1. MnIn in P6/mmm, +2% uniaxial strain along [11-20]: HSE12 atomic volume 23.5 A^3/atom
2. Mg2Si in Fm-3m: GGA-PBEsol (remark: doubtful: the gap is so narrow that the bands may be crossed or inverted) theoretical VBM–CBM gap 0.11 eV [experiment: band gap 0.77 eV (antifluorite, 0 K)]
3. ZrSn2S3Se3 in P3m1, +1.5% uniaxial strain along [11-20]: SCAN+rVV10 atomic volume 24.8 A^3/atom
4. HfZrTi₂As₂ in I4mm, at 5 GPa: HSE atomic volume 16.8 A^3/atom